Simulation summary

CrSeS [P6$_{3}$mc, No. 186] / r2SCAN+rVV10 / electron effective mass in the ab plane 1.5 m0 / electron effective mass m$_{e}$* along the c direction 8.1 m0
Eu6UO12 [R-3] / r2SCAN / electron effective mass in the ab plane 14 m0 / electron effective mass m$_{e}$* along the c direction 15 m0
Li2LaTbO2Se2 [P4mm] / r2SCAN / electron effective mass in the ab plane 1.5 m0 / electron effective mass m$_{e}$* along the c direction 0.83 m0
ZnIrSbO6 [P42nm] / r2SCAN / electron effective mass in the ab plane 2.1 m0 / electron effective mass m$_{e}$* along the c direction 19 m0
CuAlBr$_{3}$Cl [P1, No. 1] / r2SCAN+rVV10 / effective mass of electrons at an angle of 21° to [1$\bar{1}$$\bar{1}$] 0.36 m0 / effective mass of electrons at an angle of 19° to [111] 0.37 m0 / effective mass of electrons at an angle of 12° to [01$\bar{1}$] 0.38 m0
Sr$_{2}$MgTe$_{3}$ [Pnma, No. 62] / r2SCAN+rVV10 / effective electron mass in the b direction 0.27 m0 / effective electron mass in the a direction 0.47 m0 / electron effective mass m$_{e}$* along the c direction 0.74 m0
C16H18N4Na2O12V2 [P-1] / r2SCAN+rVV10 / effective mass of electrons at an angle of 18° to [110] 0.34 m0 / effective mass of electrons at an angle of 21° to [1$\bar{1}$0] 5.2 m0
CaPbBr$_{4}$ [P2/m, No. 10] / r2SCAN+rVV10 / effective electron mass in the b direction 0.41 m0 / electron effective mass m$_{e}$* along the c direction 0.72 m0 / effective electron mass in the a direction 9.5 m0